Calculated properties

When Ge3N8Si2Sn [Pm] is calculated with PBEsol+D3, the Ge3Si3N8–Ge3Sn3N8 mixing energy (Pm endmembers as reference) is 31.40 meV/atom.